At the DFT (r2SCAN) level, Al₅Ni₂Sc in I4/mmm shows a reflectance (450 nm) of 51 %, a reflectance (550 nm) of 50 %, a reflectance (633 nm) of 52 % and a reflectance (650 nm) of 52 %.